A complex of vanadium incorporated on the Si sublattice and a Si-on-C antisite defect in 4H-SiC (4H, charge -1, spin 1, on quasi-cubic C and Si sites, C3v symmetry) was studied in HSE06, where its net unpaired spin on all carbon atoms combined equals 0.13 electrons, its net unpaired spin on all silicon atoms combined equals 0.15 electrons and its net unpaired spin on all vanadium atoms combined equals 1.72 electrons.
Mo on C's site in C (Fd-3m) (charge -1, spin 1/2, about D2d symmetry) was studied in PBEsol on HSE06 geometries, where its net unpaired spin on all carbon atoms combined equals 0.33 electrons and its net unpaired spin on all molybdenum atoms combined equals 0.67 electrons.
Within HSE06, a complex of Zr incorporated on the Hf sublattice and C incorporated on the O sublattice in polar orthorhombic HfO2 (Pca2_1, orthorhombic) (q = +1, S = 1/2, 4-fold coordinated O site with a mean Hf–O distance of 2.18 Å, approximate C1 symmetry) (remark: the electron may be partly the host's own) is found to have a net unpaired spin on all carbon atoms combined of 0.65 electrons, a net unpaired spin on all hafnium atoms combined of 0.10 electrons, a net unpaired spin on all oxygen atoms combined of 0.25 electrons and a net unpaired spin on all zirconium atoms combined of 0.00 electrons.